First-principles data

The (100) surface of Ni3Sn (Pmmn) (8.6 Å film) was studied in MACE-MPA-0 (machine-learned potential), where its E_surf equals 1.54 J m⁻².
Within PBE+D3, antimony selenide (Pnma) (remark: doubtful: it includes the strain energy of another functional's geometry) is found to have a heat of formation of -0.23 eV/atom. When it is measured, the formation enthalpy is -30.5 kcal/mol (298 K, high-temperature calorimetry).